DFT results

Calculations on a neutral Cu interstitial in Ge7C [P-43m] (32-atom cell, Ge-rich) with SevenNet-l3i5 (machine-learned potential) yield a formation energy of 0.38 eV.

Calculations on the neutral germanium vacancy (V_Ge) (site 4 of 4) in ordered Si0.5Ge0.5 [No. 1] (32-atom cell, Si-rich) with MACE-MPA-0 (machine-learned potential) yield a formation energy of 2.52 eV.

Calculations on a neutral silicon interstitial (Si_i) in ordered Ge0.6Si0.4 [No. 166] (30-atom cell, Ge-rich) with PET-OMat-S (machine-learned potential) yield a formation energy of 3.31 eV.

Calculations on the neutral carbon vacancy (V_C) (site 1 of 3) in ordered Ta0.6Nb0.4C [No. 12] (30-atom cell, from the pure elements) with PBE (remark: doubtful: it includes the strain energy of another functional's geometry) yield a formation energy of 0.37 eV.

With PBE+D4, we obtain for a neutral H interstitial in InGaSe2 [R3m] (28-atom cell, from the pure elements) (remark: doubtful: it includes the strain energy of another functional's geometry) a formation energy of 1.37 eV.

Calculations on the neutral silicon vacancy (V_Si) (site 1 of 3) in ordered Ge0.125Si0.875 [No. 146] (32-atom cell, Ge-rich) with r2SCAN (remark: doubtful: it includes the strain energy of another functional's geometry) yield a formation energy of 2.11 eV.

With PBEsol, we obtain for a neutral magnesium-on-zinc antisite (Mg_Zn) in ordered Mg0.75Zn0.25O [No. 221] (32-atom cell, from the pure elements) a formation energy of -2.84 eV.

With PBEsol, we obtain for the neutral silicon vacancy (V_Si) (site 1 of 2) in ordered Sn0.25Si0.75O2 [No. 65] (24-atom cell, from the pure elements) a formation energy of 13.38 eV.

With PBEsol, we obtain for the neutral calcium vacancy (V_Ca) in K3Ca2SbO6 [No. 70] (24-atom cell, from the pure elements) a formation energy of 8.69 eV.

Calculations on a neutral B interstitial in hcp Hf [P63/mmc] (36-atom cell, from the pure elements) with PET-OMat-S (machine-learned potential) yield a formation energy of -0.31 eV.

Calculations on a neutral S vacancy in TiS2 [I41/amd] (24-atom cell, S-rich) with rSCAN (remark: doubtful: it includes the strain energy of another functional's geometry) yield a formation energy of 1.94 eV.

With revPBE, we obtain for a neutral Zn vacancy (site 2 of 2) in MgZn2O3 [P31m] (36-atom cell, from the pure elements) (remark: doubtful: it includes the strain energy of another functional's geometry) a formation energy of 5.62 eV.

With r2SCAN+rVV10, we obtain for a neutral selenium interstitial (Se_i) in AsSbSe3 [No. 62] (40-atom cell, from the pure elements) (remark: doubtful: it includes the strain energy of another functional's geometry) a formation energy of 0.55 eV.

With PBE, we obtain for the neutral oxygen vacancy (V_O) (site 4 of 4) in ordered Hf0.5Zr0.5O2 [No. 7] (24-atom cell, from the pure elements) (remark: doubtful: it includes the strain energy of another functional's geometry) a formation energy of 5.83 eV.

With PBE, we obtain for a neutral selenium-on-sulfur antisite (Se_S) in ordered PbS0.5Se0.5 [No. 166] (28-atom cell, from the pure elements) (remark: doubtful) a formation energy of -0.02 eV.

Calculations on a neutral bismuth-on-iodine antisite (Bi_I) in AgBiAsI [No. 160] (28-atom cell, from the pure elements) with PET-OMAD-S+D3(BJ) (machine-learned potential) yield a formation energy of 1.55 eV.